DFT results

amorphous HfO2 with 6.7 OH per nm², reaction O-[C3H9Si]* + InCp → O-In* + [C3H9Si]C5H5 (InCp = (cyclopentadienyl)indium) at a full inhibitor layer of (dimethylamino)trimethylsilane (bound by SiMe3(NMe2) + H* → SiC3H9* + C2H7N; 2.5 per nm²), less one molecule per cell,, 1.19 nm² cell, gas at 10 Pa by transition-state theory on r²SCAN+rVV10 (remark: not checked against measurements; one patch of a glass that a learned potential made; with estimated vibrations) => log10 of the pre-exponential factor for the reaction from the adsorbed state in s⁻¹ at 250 °C 12.7, log10 k_fwd (k_fwd in s⁻¹, adsorbed reactant) at 250 °C -12.4
bare TiN(100), trimethylgallium adsorbed on a full inhibitor layer of aniline (bound by aniline → C6H6N* + ½ H2; 4.5 per nm²), less one molecule per cell,, 1.78 nm² cell by rev-vdW-DF2//r²SCAN+rVV10 (remark: not checked against measurements) => adsorption energy for molecular (undissociated) adsorption, negative if favourable -0.67 eV